Computed values

1. Cs3Rb2CuBi2 (R-3m): PET-OMat-S (machine-learned potential) bulk modulus 11 GPa
2. ordered In0.5Al0.5N (R3m): GW (G₀W₀@r2SCAN) theoretical widest gap near the Fermi level 1.436 eV, theoretical gap between filled and empty levels 1.436 eV; vs experimental value: In0.5Al0.5N (alloy, wurtzite, P63mc): optical gap 2.56 eV (film, sputtered on sapphire, degenerate n-type 10^20-10^21 cm-3, Burstein-Moss shifted)
3. CaSc2MoO6 (R3), Sc_Mo⁰, 40-atom host supercell, chemical potentials taken from the elemental phases: mBEEF (remark: doubtful: it includes the strain energy of another functional's geometry) formation energy -5.98 eV
4. Sr4IrAu (P4/mmm): PET-OMat-S (machine-learned potential) elastic constant C44 8.03 GPa, Poisson's ratio (Hill average) 0.305, longitudinal speed of sound in a polycrystal 2.893 km/s, transverse speed of sound in a polycrystal 1.531 km/s, elastic Debye temperature 156.2 K
5. magnesium iodide (P3m1), S_I (site 3 of 6), sublattice concentration 1/24: rVV10 net spin moment of the cell 1 μB, largest spin moment on one atom 0.469 μB
6. SrZn2 (10-10) surface (P6_3/mmc), 5.0 Å thick film: r2SCAN work function 2.44 eV
7. Ag5Cu4 (Fmmm): PBEsol formation energy 0.04 eV/atom
8. Ir4Ni5 (I4/mmm), (110) surface, 5.5 Å film: PET-OMat-S (machine-learned potential) surface energy 2.52 J/m2
9. CoCu6Al (11-20) surface (R-3m), 10.1 Å thick film: PBEsol density of states within about 0.2 eV of the Fermi level 0.675 states/eV per atom, largest spin moment on one atom 1.590 μB
10. NbIr5Ga4 (110) surface (P4/mmm), 6.2 Å thick film: PBEsol (remark: doubtful) density of states within about 0.2 eV of the Fermi level 0.690 states/eV per atom
11. Zn7Se6Te (Imm2), neutral Cu interstitial, 28-atom cell, from the pure elements: r2SCAN+rVV10 formation energy 2.70 eV
12. AuCoF6 (P-1), 2D sheet, N = 2 layers: r2SCAN theoretical band gap 1.40 eV
13. Sr5AgZn4 (P4/mmm), (110) surface, 5.4 Å film: N12 (remark: doubtful) density of states within about 0.2 eV of the Fermi level 0.812 states/eV per atom
14. Hf3Ta2Ge3 (P63/mcm): LDA density of states within about 0.4 eV of the Fermi level 0.569 states/eV per atom
15. Nb2Co7 (C2/m): HSE03 theoretical band gap 0.00 eV
16. Nb2W5C7 (P-6m2): LDA density of states within about 0.4 eV of the Fermi level 0.343 states/eV per atom
17. Ba6Sr8Ca (R-3): r2SCAN lattice constant a 10.82 Å, lattice constant c 26.51 Å, density 2.901 g/cm³, mean distance to the nearest neighbour 4.130 Å, shortest distance between two atoms 4.021 Å
18. CoNiW2P4 (P-3m1), (10-10) surface, 8.6 Å film: HSE06 work function 5.10 eV
19. Mg4Pd3Au (R-3m), V_Mg⁰ (14-fold site), 32-atom host supercell, chemical potentials taken from the elemental phases: r2SCAN formation energy 2.39 eV
20. Au3Cu (Pm-3m), Ga_Cu, 25% Ga-doped: BLYP density of states within about 0.4 eV of the Fermi level 0.306 states/eV per atom
21. TiRh5Zn2 (I4/mmm), Ti_Zn⁰, 32-atom host supercell, chemical potentials taken from the elemental phases: r2SCAN+SOC (remark: doubtful: it includes the strain energy of another functional's geometry) formation energy -1.17 eV
22. MgRh2Al (P4/mmm): PBEsol bulk modulus 161 GPa
23. Ca2Pt3InAl4 (P-4m2): HSE06 formation energy -0.90 eV/atom
24. LaCoPoO6 (P312), V_O⁰, simulation box of 27 atoms: HSE12 theoretical widest gap near the Fermi level 2.430 eV, theoretical gap between filled and empty levels 2.430 eV
25. TiWCu (P4/nmm): PET-OMat-S (machine-learned potential) volume 14.8 Å³/atom
26. CoNiCu4 (11-20) surface (R-3m), 3.8 Å thick film: PBEsol density of states within about 0.2 eV of the Fermi level 1.277 states/eV per atom, spin polarisation near the Fermi level -43.60 %, largest spin moment on one atom 1.728 μB
27. titanium (R-3m): r2SCAN density of states within about 0.2 eV of the Fermi level 1.086 states/eV per atom, mean Fermi velocity 2.964 10⁵ m/s
28. InGa2Al5N8 (Pmm2), Ga_Al⁰ (site 4 of 4), 32-atom host supercell, chemical potentials taken from the elemental phases: AM05 (remark: doubtful: it includes the strain energy of another functional's geometry) formation energy 2.35 eV
29. ordered CdS0.875Se0.125 (Pmm2), V_S⁰ (site 2 of 5), 32-atom host supercell, chemical potentials taken from the elemental phases: PBEsol formation energy 2.83 eV
30. CrIr2Zn (110) surface (P4/mmm), 3.8 Å thick film: PBEsol work function 5.02 eV
31. BaSrPtO3 (100) surface (C2/m), 12.9 Å thick film: PBEsol ionization energy 2.14 eV
32. MgSc3Ni2 (101) surface (P4/mmm), 9.1 Å thick film: HSE06 (remark: doubtful: it includes the strain energy of another functional's geometry) surface energy 1.57 J/m2